Simulation summary

At the DD-PBE0 on HSE06 geometries level, the Si–C complex (Si_B–C_B) in h-BN in P6₃/mmc (at the measured lattice, charge +1, spin 1/2, about C1 symmetry, nucleus: B with 3 N at 1.41 to 1.51 Å, 2.62 Å from the atom with the most spin) shows an isotropic ¹¹B hyperfine coupling a of -2.34 MHz, an axial ¹¹B hyperfine coupling b (A∥ = a + 2b) of -0.61 MHz, a quadrupole coupling eQVzz/h of ¹¹B of 3.54 MHz and a net spin on the atom (in its Voronoi cell) of 0.004 electrons.